First-principles data

1. ZnBi [Pbca], (010) surface, 4.1 Å film: PBE average nearest-neighbor distance 2.642 Å, film thickness (nucleus to nucleus) 2.257 Å, shortest interatomic distance 2.556 Å
2. tetragonal MnNi3Al4 [P4/mmm], Ge on the Al site (8-fold site), 25% Ge: PBEsol cell parameter a 2.853 Å, c lattice constant 11.88 Å, ⟨d_NN⟩ (dopant site, 8-fold coordination) 2.486 Å, ΔV/V (per-atom volumes) 1.241 %
3. monoclinic Si4CGe3 [Cm], (010) slab, 9.2 Å film: r2SCAN+D3(BJ)-ATM density of electronic states g(E) within roughly 0.2 eV on either side of the Fermi level 0.216 states/eV per atom
4. zinc-blende GaN, (110) slab, 9.5 Å film: PBE (remark: doubtful: it includes the strain energy of another functional's geometry) γ_surf 1.90 J m⁻²
5. trigonal Al6SbP2As3 [P31m], (10-10) slab, 6.0 Å film: HSE06@PBE calculated energy gap 1.52 eV
6. bcc Fe [Im-3m], substitutional Ru atom, 1 in 32: r²SCAN density of electronic states g(E) within roughly 0.4 eV on either side of the Fermi level 0.726 states/eV per atom, spin polarisation in the vicinity of the Fermi level -26.88 %, total spin magnetic moment of the cell 79.43 μ_B, highest spin moment of any atom 2.692 μ_B
7. trigonal TiMoC [P3m1], (11-20) slab, 7.5 Å film: PBE density of electronic states g(E) within roughly 0.2 eV on either side of the Fermi level 0.796 states/eV per atom
8. PdNiSi2 [Pmn21], (100) surface, 10.2 Å film: PBE γ_surf 1.47 J m⁻²
9. monoclinic Na4ZrCO6 [C2], (100) slab, 4.7 Å film: LDA calculated energy gap 2.54 eV
10. orthorhombic Cd3SSe2 [Imm2], (100) slab, 8.6 Å film: r²SCAN calculated E_g^dir 1.881 eV
11. monoclinic TiWAl6 [C2/m]: r²SCAN density of electronic states g(E) within roughly 0.4 eV on either side of the Fermi level 0.240 states/eV per atom
12. AlB2-type MgB2 [P6/mmm], (11-20) surface, 6.1 Å film: vdW-DF-cx E_vac − E_F 4.17 eV
13. monoclinic Ga3Al3As5P [Cm]: PBEsol hole effective mass m_h* harmonically averaged over directions 0.172 mₑ, excess enthalpy over a mechanical mixture of P1 GaAlAs2 and P1 GaAlP2 5.998 meV per atom
14. monoclinic CaMg2I6 [C2/m]: HSE03 calculated energy gap 4.25 eV
15. LaCrO3 [R-3c], Ga substituting for Cr, 1 in 8: revPBE total spin magnetic moment of the cell 3 μ_B, highest spin moment of any atom 2.217 μ_B
16. HfO2, (001) film, about 8 Å thick, with Ta for the outermost Hf: LDA calculated energy gap 0.32 eV
17. HgZnTe2 [R3m], (11-20) surface, 4.4 Å film: PBEsol average nearest-neighbor distance 2.615 Å, film thickness (nucleus to nucleus) 2.925 Å, shortest interatomic distance 2.559 Å
18. TiN, (110) slab, 7.5 Å film: PBEsol E_vac − E_F 3.17 eV [measured: TiN (Fm-3m): work function = 4.6 eV]
19. trigonal Mg6S5Se [P3m1], Sb on the Se site, 1 in 4: PBE (remark: doubtful: it includes the strain energy of another functional's geometry) substitution energy E_sub 3.46 eV
20. orthorhombic ordered Hf0.75Zr0.25O2 [Immm]: PBE cell parameter a 6.470 Å, lattice constant b 6.883 Å, c lattice constant 6.891 Å, calculated density 8.167 g/cc, average nearest-neighbor distance 2.096 Å, shortest interatomic distance 2.092 Å
21. orthorhombic VO2 [Pnma], (010) slab, 5.7 Å film: MACE-MPA-0 (machine-learned potential) γ_surf 0.39 J m⁻²
22. HfTiSi4 [P2/c], Nb substituting for Ti, 1 in 4: PBE cell parameter a 6.096 Å, lattice constant b 4.943 Å, c lattice constant 6.087 Å, ⟨d_NN⟩ (dopant site, 10-fold coordination) 2.738 Å, ΔV/V (per-atom volumes) 0.298 %
23. tetragonal Pb4TeSSe2 [P4mm], (110) slab, 6.1 Å film: HSE06 calculated energy gap 1.62 eV
24. CeAgZnAs2 [P3m1]: r²SCAN highest spin moment of any atom 0.956 μ_B